Crystal	Case	Functional	Remark	Result
parallel-stacked WSi₂N₄ bilayer on the sliding path from AbBcBbA BcCaCcB to AbBcBbA CaAbAaC stacking	biaxial strain of +2%, stacking sequence read from the bottom up, capital letters denote anions	HSE06-D3(BJ) on r2SCAN+rVV10 geometries	not checked against measurements	change in the electrostatic potential step (vacuum above minus below) -320.0 mV; switchable 2D polarization (half the magnitude of the change in the vertical dipole per area) 1.417 pC/m
an antiparallel bilayer of MgBr2 sliding from AbC AcB to AbC BaC stacking	sites lettered from the bottom, anions in capitals	HSE06-D3(BJ) on r2SCAN+rVV10 geometries	not checked against measurements	change in the electrostatic potential step (vacuum above minus below) 8.6 mV; switchable 2D polarization (half the magnitude of the change in the vertical dipole per area) 0.038 pC/m
bilayer of α-In₂Se₃-type Al₂Te₃ (fourfold side down) on α-In₂Se₃-type Al₂Te₃ (fourfold side up) sliding from AcBbA BcCaB to AcBbA CaAbC stacking	bottom-up stacking notation, uppercase anions	HSE06-D3(BJ) on r2SCAN+rVV10 geometries	not checked against measurements	change in the electrostatic potential step (vacuum above minus below) 27.1 mV; switchable 2D polarization (half the magnitude of the change in the vertical dipole per area) 0.120 pC/m
ZrSSe(S-Zr-Se)/ZrSe₂ on sliding AbC AcB → AbC BaC, ZrSSe on top and its atoms listed from the bottom	stacking written from the bottom layer up, anion sites capitalized, lattice mismatch fully accommodated by strain	DFT (LDA)	not checked against measurements; rough, as the gap is nearly or fully closed	change in the electrostatic potential step (vacuum above minus below) -138.7 mV; switchable 2D polarization (half the magnitude of the change in the vertical dipole per area) 0.614 pC/m; sliding barrier (out of AbC BaC stacking) 10.94 meV per unit cell; sliding barrier per area (out of AbC BaC stacking) 0.931 meV/Å²; sliding barrier (out of AbC AcB stacking) 10.50 meV per unit cell; peak interlayer shear stress (out of AbC BaC stacking) 213 MPa
parallel bilayer of GaSe-type InS on ZrSe2 sliding from AbC AbbA to AbC BccB stacking	stacking written from the bottom layer up, anion sites capitalized, lattice mismatch fully accommodated by strain	HSE06-D3(BJ) on r2SCAN+rVV10 geometries	not checked against measurements	change in the electrostatic potential step (vacuum above minus below) -29.1 mV; switchable 2D polarization (half the magnitude of the change in the vertical dipole per area) 0.129 pC/m
bilayer of WSiGeN4 (N-Si-N-W-N-Ge-N from the bottom) on WSi2N4 sliding from AbBcBbA BaAcAaB to AbBcBbA CbBaBbC stacking	stacking written from the bottom layer up, anion sites capitalized, lattice mismatch fully accommodated by strain	HSE06-D3(BJ) on r2SCAN+rVV10 geometries	not checked against measurements	change in the electrostatic potential step (vacuum above minus below) 0.8 mV; switchable 2D polarization (half the magnitude of the change in the vertical dipole per area) 0.003 pC/m
a parallel bilayer of H-WTe2 on SnS2 sliding from AbC AbA to AbC BcB stacking	sites lettered from the bottom, anions in capitals, strained to a common lattice	DFT (LDA)	not checked against measurements; rough, as the gap is nearly or fully closed	change in the electrostatic potential step (vacuum above minus below) 27.6 mV; switchable 2D polarization (half the magnitude of the change in the vertical dipole per area) 0.122 pC/m; sliding barrier (out of AbC BcB stacking) 35.06 meV per unit cell; sliding barrier per area (out of AbC BcB stacking) 3.231 meV/Å²; sliding barrier (out of AbC AbA stacking) 17.52 meV per unit cell; peak interlayer shear stress (out of AbC BcB stacking) 738 MPa